Calculated properties

## monoclinic Cu2GeS3 in Cc, Sb on Ge's site, in the growth that favours it most
r2SCAN with HSE06 band edges results
remark: further charges may be stable
formation energy with Fermi level at valence band top (charge -1): 2.17 eV

## CdAsP in I212121, S on P's site, in the growth that favours it most
r2SCAN with HSE06 band edges results
formation energy with Fermi level at valence band top (charge +1): 0.33 eV
formation energy with Fermi level at valence band top (charge 0): 1.46 eV
formation energy with Fermi level at valence band top (charge -1): 3.26 eV

## zinc-blende Ge0.5Si0.5 in F-43m, Ta_{Ge}, growth conditions most conducive to defect formation
r2SCAN with HSE06 band edges results
formation energy with Fermi level at valence band top (charge +1): 4.48 eV
formation energy with Fermi level at valence band top (charge 0): 4.67 eV
formation energy with Fermi level at valence band top (charge -1): 5.21 eV
formation energy with Fermi level at valence band top (charge -2): 6.85 eV

## LaYTe3 in Cmcm, Mg_{Y}, growth conditions most conducive to defect formation
r2SCAN+rVV10 with HSE06 band edges results
formation energy with Fermi level at valence band top (charge 0): 0.65 eV
formation energy with Fermi level at valence band top (charge -1): 0.66 eV

## K2Te3 in Pnma, interstitial H, in the growth that favours it most
r2SCAN+rVV10 with HSE06 band edges results
formation energy with Fermi level at valence band top (charge +1): 1.07 eV
formation energy with Fermi level at valence band top (charge -1): 2.43 eV

## Ba3InSe4Br in I4/mcm, N on Se's site, in the growth that favours it most
r2SCAN+rVV10 with HSE06 band edges results
formation energy with Fermi level at valence band top (charge +3): 1.60 eV
formation energy with Fermi level at valence band top (charge +2): 1.92 eV
formation energy with Fermi level at valence band top (charge +1): 2.47 eV
formation energy with Fermi level at valence band top (charge 0): 3.57 eV
formation energy with Fermi level at valence band top (charge -1): 4.80 eV

## BaGaAlTe4 in P4/nbm, Si on Ga's site, in the growth that favours it most
r2SCAN+rVV10 with HSE06 band edges results
formation energy with Fermi level at valence band top (charge +1): -0.69 eV
formation energy with Fermi level at valence band top (charge 0): 0.85 eV
formation energy with Fermi level at valence band top (charge -1): 2.69 eV

## Cd2AsCl2 in P21/c, Se on Cl's site, site 4e at 0.42 0.2 0.92, in the growth that favours it most
r2SCAN+rVV10 with HSE06 band edges results
formation energy with Fermi level at valence band top (charge 0): 1.15 eV
formation energy with Fermi level at valence band top (charge -1): 1.18 eV

## delafossite CuO2Rh, Dy-for-Cu substitution, in the growth environment that most promotes this defect
r2SCAN with HSE06 band edges results
remark: further charges may be stable
formation energy with Fermi level at valence band top (charge +2): 1.99 eV
formation energy with Fermi level at valence band top (charge +1): 3.99 eV
formation energy with Fermi level at valence band top (charge 0): 6.18 eV

## ordered CdTe0.875Se0.125 in F-43m, V_{Cd}, at (0.62, 0.62, 0.62), Wyckoff 16e, for the growth condition that minimizes the defect's E_f
r2SCAN+rVV10 with HSE06 band edges results
formation energy with Fermi level at valence band top (charge +2): 1.79 eV
formation energy with Fermi level at valence band top (charge +1): 2.62 eV
formation energy with Fermi level at valence band top (charge 0): 2.02 eV
formation energy with Fermi level at valence band top (charge -1): 2.32 eV
formation energy with Fermi level at valence band top (charge -2): 2.70 eV

## fluorite-type barium fluoride, H_{i}, growth conditions most conducive to defect formation
r2SCAN with HSE06 band edges results
formation energy with Fermi level at valence band top (charge +1): -3.04 eV
formation energy with Fermi level at valence band top (charge 0): 2.96 eV
formation energy with Fermi level at valence band top (charge -1): 8.18 eV

## MgGeN2 (magnesium germanium nitride) in Cm, V_{Ge}, 2a site at x = 0.75, y = 0, z = 0.27, in equilibrium with the competing phases the host would decompose into
r2SCAN with HSE06 band edges results
remark: further charges may be stable
formation energy with Fermi level at valence band top (charge +2): 5.88 eV
formation energy with Fermi level at valence band top (charge +1): 6.07 eV
formation energy with Fermi level at valence band top (charge 0): 6.57 eV
formation energy with Fermi level at valence band top (charge -1): 8.40 eV
formation energy with Fermi level at valence band top (charge -2): 10.56 eV
formation energy with Fermi level at valence band top (charge -3): 12.87 eV